DFT results

Within PBEsol+DMFT at 600 K with a fixed double counting, MnCu3Al4 (R-3m) (double counting: fixed, bands: pbesol, kelvin: 600) is found to have a magnetic-ion contribution to the states at the poorer edge of the DMFT gap (0 if there is no gap or a wide band sets it) of 0.00 % and an average long-lived magnetic moment of the Mn atoms from DMFT of 3.57 Bohr magnetons.
V2Ru3Si (P-3m1) (double counting: fixed, bands: pbesol, kelvin: 600) was studied in PBEsol+DMFT at 600 K with a fixed double counting, where its magnetic-ion contribution to the states at the poorer edge of the DMFT gap (0 if there is no gap or a wide band sets it) equals 0.00 %.
Within PBEsol+DMFT at 600 K with a fixed double counting, Tl2NiCo3Lu2 (Pmm2) (double counting: fixed, kelvin: 600) is found to have a magnetic-ion contribution to the states at the poorer edge of the DMFT gap (0 if there is no gap or a wide band sets it) of 0.00 %.
Within PBEsol+DMFT at 600 K with a fixed double counting, SnV3C (Pm-3m) (double counting: fixed, bands: pbesol, kelvin: 600) is found to have a magnetic-ion contribution to the states at the poorer edge of the DMFT gap (0 if there is no gap or a wide band sets it) of 0.00 %.
Within PBEsol+DMFT at 600 K with a fixed double counting, Pd3Co2 (I4/mmm) (double counting: fixed, kelvin: 600) is found to have a magnetic-ion contribution to the states at the poorer edge of the DMFT gap (0 if there is no gap or a wide band sets it) of 0.00 % and an average long-lived magnetic moment of the Co atoms from DMFT of 1.90 Bohr magnetons.
Within r2SCAN+DMFT at 600 K with a fixed double counting, PtPdCo6 (P4/mmm) is found to have a magnetic-ion contribution to the states at the poorer edge of the DMFT gap (0 if there is no gap or a wide band sets it) of 0.00 %.
Within PBEsol+DMFT at 600 K with a fixed double counting, Co2ZnGe (Fm-3m) (double counting: fixed, bands: pbesol, kelvin: 600) is found to have a magnetic-ion contribution to the states at the poorer edge of the DMFT gap (0 if there is no gap or a wide band sets it) of 0.00 %.
Sr2TiVN4 (P4/nmm) was studied in PBEsol+DMFT at 600 K, where its magnetic-ion contribution to the states at the poorer edge of the DMFT gap (0 if there is no gap or a wide band sets it) equals 0.00 %.
ZnTi2Te4 (Cm) was studied in PBEsol+DMFT at 600 K with a fixed double counting, where its magnetic-ion contribution to the states at the poorer edge of the DMFT gap (0 if there is no gap or a wide band sets it) equals 0.00 %.
Sr3Fe2B4C4AsP (Aea2) (double counting: fixed, bands: pbesol, kelvin: 600) was studied in PBEsol+DMFT at 600 K with a fixed double counting, where its magnetic-ion contribution to the states at the poorer edge of the DMFT gap (0 if there is no gap or a wide band sets it) equals 0.00 %.
Within r2SCAN+DMFT at 600 K with a fixed double counting, NbCr2P2 (P-3) (double counting: fixed, bands: r2scan, kelvin: 600) is found to have a magnetic-ion contribution to the states at the poorer edge of the DMFT gap (0 if there is no gap or a wide band sets it) of 0.00 %.
Within r2SCAN+DMFT at 600 K, Ga6MnV11N6 (P31m) (double counting: following, bands: r2scan, kelvin: 600) is found to have a magnetic-ion contribution to the states at the poorer edge of the DMFT gap (0 if there is no gap or a wide band sets it) of 0.00 %.
Co4KO8 (I4/m) (j: 1.25, double counting: following, bands: r2scan, kelvin: 600) was studied in r2SCAN+DMFT at 600 K with J = 1.25 eV, where its magnetic-ion contribution to the states at the poorer edge of the DMFT gap (0 if there is no gap or a wide band sets it) equals 0.00 %.
Within r2SCAN+DMFT at 600 K with a fixed double counting, NiCo3Cr6Si2C2 (R-3m) (double counting: fixed, bands: r2scan, kelvin: 600) is found to have a magnetic-ion contribution to the states at the poorer edge of the DMFT gap (0 if there is no gap or a wide band sets it) of 0.00 %.
Ni2Co3Fe (P-62m) (double counting: fixed, bands: r2scan, kelvin: 600) was studied in r2SCAN+DMFT at 600 K with a fixed double counting, where its magnetic-ion contribution to the states at the poorer edge of the DMFT gap (0 if there is no gap or a wide band sets it) equals 0.00 %.
Mn3CrTiHf (P63mc) was studied in PBEsol+DMFT at 600 K with a fixed double counting, where its magnetic-ion contribution to the states at the poorer edge of the DMFT gap (0 if there is no gap or a wide band sets it) equals 0.00 %.